DFT results

Crystal	Symmetry	Method	Remark	Result	lab value
MnNiRhSn	F-43m	r²SCAN+SOC	-	spin part of the magnetisation 0.99 T	MnNiRhSn (L2_1 Heusler, Fm-3m): saturation moment per atom = 1.01 μB
Ac2NiNpO8	P-1	HSE	-	magnitude of the largest Ni magnetic moment within atomic spheres 0.82 Bohr magnetons	-
FrNaCdSe2	I-4m2	r²SCAN+rVV10	-	m* of holes parallel to the (001) plane 2.7 m0; hole effective mass along c 0.54 m0	-
LiPr(CO3)2	C2/c	HSE	4f levels left out	calculated lowest direct bandgap 6.97 eV	-